Calculated properties

An oxygen–silicon divacancy (VO–VSi) in hafnon (HfSiO4) was studied in PBE0 (remark: v_O–v_Si can rearrange into a lower defect), where its (3-/2-) CTL above the VBM equals 6.52 eV. Nb vacancy in KNb3O8 in Cmcm was studied in HSE06, where its (2-/-) CTL above the VBM equals 2.78 eV and its (2-/-) CTL below the CBM equals 1.34 eV. Within DD-RSH-CAM, lithium substituting for magnesium (LiMg) in Sn2Mg2As3P in No. 5 is found to have a (-/0) CTL above the VBM of 0.04 eV and a (-/0) CTL below the CBM of 1.60 eV. A nitrogen–vacancy defect pair (NO–VO) in alpha-quartz GeO2 was studied in r²SCAN (remark: N_O–v_O(+2) has rearranged away from the named sites; a lower state of N_O–v_O(+2) may be missing; N_O–v_O(+1) has rearranged away from the named sites), where its (+/2+) CTL above the VBM equals 0.17 eV.